Simulation summary

Task: estimate the PBE+D3(BJ) result for a two-dimensional (2D) nanosheet of paraguanajuatite (Bi<sub>2</sub>Se<sub>3</sub>) (3 layers thick).
Answer: ionization energy 5.5 eV

Q: What does PBE+D3(BJ) give for the (11-20) surface of Zn3S2Se (P3m1) (5.8 Å film)?
A: The ionization energy is 5.8 eV.